According to HSE06, the (010) surface plane of Ru5Cr in Cm (8.0 Å slab) has a density of states within about 0.2 eV of the Fermi energy of 0.766 states/eV per atom.
At the HSE06 level, BaSbO2Cl in Cmcm shows a calculated E_g (direct) of 3.973 eV.
According to r2SCAN, a neutral vacant Zn site in Al6Ga3Zn2 in R-3m (cell size N_atoms = 44) has a mean outward relaxation of the nearest neighbours around the defect of -0.045 Å and a maximum change in position of a host atom of 0.116 Å.
At the r2SCAN level, CrVTaC2 in R3m shows a bulk elastic modulus of 270 GPa.
At the SOGGA level, the (11-20) surface plane of discandium carbide in P-3m1 (6.6 Å slab) shows a workfunction of 2.95 eV.
According to HSE06, S substituting for O in NaO in P63/mmc (1 in 16) has a calculated widest band gap in the vicinity of the Fermi level of 3.416 eV and a calculated electronic gap between occupied and empty levels of 3.416 eV.
At the TPSS level, a Br dopant on an I site in TlScCs2I6 in R-3 (site fraction 1/18) (remark: doubtful: it includes the strain energy of another functional's geometry) shows a substitution energy of -0.58 eV.
According to LDA, a neutral vacant Pb site (site 3 of 4) in Pb7S5Se2 in R-3m (42 atoms per supercell, pure elements as reference) (remark: doubtful: it includes the strain energy of another functional's geometry) has a defect formation enthalpy ΔH_f of 2.48 eV.
At the rVV10 level, a neutral Te-on-Sn antisite defect in SnSbTe3 in P-1 (cell size N_atoms = 30) shows a density of states within about 0.4 eV of the Fermi energy of 0.437 states/eV per atom.
According to AM05, lanthanum titanium trioxide in C2/m has a calculated energy gap of 0.00 eV. In experiments on LaTiO3 (phase not stated), the band gap is 0.2 eV (Mott insulating phase, approximate).
At the PBEsol level, the (010) surface of HfO2 in Pmn21 (10.2 Å film) shows a specific surface energy of 1.02 J/m².
According to HSE06, AuLa2Sb4 in P-4m2 (remark: doubtful: it includes the strain energy of another functional's geometry) has an enthalpy of formation of -0.94 eV atom⁻¹.
According to TASK, Ge substituting for W in WO3 in P-421m (1 in 8) has a total spin moment per cell of 2 Bohr magnetons and a max. atomic spin moment m_s of 0.830 Bohr magnetons.
At the PBEsol level, AlHgSCl in P3m1 (remark: doubtful: it relaxed to a cell whose proportions differ from the given one's by over 8%) shows an orientationally averaged effective hole mass (harmonic average) of 0.588 m_e, an arithmetic mean of the Voigt and Reuss shear moduli of 8.67 GPa, a Young's modulus E in the Hill approximation of 22.00 GPa, an elastic tensor component C11 of 58.51 GPa and an elastic tensor component C12 of 17.52 GPa.
At the HSE06 level, the (100) surface plane of CuScOS in P4/nmm (14.4 Å slab) (remark: doubtful: the cells may differ in a second way, such as a distortion that only some of them made, so their differences needn't come from the stated change) shows a calculated E_g (direct) of 2.696 eV.
According to WC, Pd6Cu6InSn2 in C2/m (remark: doubtful: it includes the strain energy of another functional's geometry) has an excess enthalpy over a mechanical mixture of C2/m Pd2Cu2Sn and C2/m Pd2Cu2In of 1.451 meV atom⁻¹.
At the r2SCAN level, SnAg4La in F-43m shows a density of states within about 0.4 eV of the Fermi energy of 0.511 states/eV per atom.
At the HISS level, SnCdCu2Te4 in I-42m (remark: doubtful) shows a calculated widest band gap in the vicinity of the Fermi level of 1.149 eV.
According to PBEsol, the (110) surface plane of copper(II) metavanadate in P-1 (12.8 Å slab) has an ionization potential (IP) of 7.70 eV.
According to HSE06, CoIr in R-3m has a calculated energy gap of 0.00 eV.
At the BEEF-vdW level, a Na dopant on a Bi site (site 2 of 2) in rhombohedral barium bismuth oxide (site fraction 1/8) (remark: doubtful: it includes the strain energy of another functional's geometry) shows a substitution energy of 0.43 eV.
According to r2SCAN+rVV10, the (110) surface plane of Al5Ni2CoRu2 in P4mm (8.3 Å slab) has a workfunction of 4.95 eV.
At the r2SCAN level, a Zn dopant on an Al site (site 2 of 4) in Al8NbHf3 in Cm (site fraction 1/24) shows a substitution energy of -0.23 eV.
At the HSE06 level, BiMg2PO6 in Cmcm shows a calculated widest band gap in the vicinity of the Fermi level of 5.091 eV and a calculated electronic gap between occupied and empty levels of 5.091 eV.
According to r2SCAN-L, Ru6WTi5 in Immm (remark: doubtful: it includes the strain energy of another functional's geometry) has an enthalpy of formation of -0.60 eV atom⁻¹.
According to PET-MAD-S 1.6 (machine-learned potential), HgPbSn4TeSSe4 in Cmmm has an enthalpy of formation of -0.38 eV atom⁻¹.
At the r2SCAN level, Cd3BeTe4 in P-43m shows a cell parameter a of 6.330 Å.
At the PBEsol level, BiRh4Sr2Sb3 in C222 shows a density of states within about 0.4 eV of the Fermi energy of 0.667 states/eV per atom.
According to HSE06, a Cd dopant on a Lu site in PbCuLuSe3 in Cmcm (site fraction 1/6) has a calculated widest band gap in the vicinity of the Fermi level of 1.707 eV and a calculated electronic gap between occupied and empty levels of 0.000 eV.
At the r2SCAN+rVV10 level, a Ga dopant on a Zn site (site 2 of 3) in Sn3AlZn4Sr2 in C222 (site fraction 1/12) shows a substitution energy of 0.17 eV.
At the r2SCAN level, a Te dopant on a Ca site in infinite-layer CuCaO2 (site fraction 1/8) shows a substitution energy of 6.14 eV.
According to PBEsol, barium iridium trioxide in P6_3mc has a density of states within about 0.2 eV of the Fermi energy of 0.516 states/eV per atom.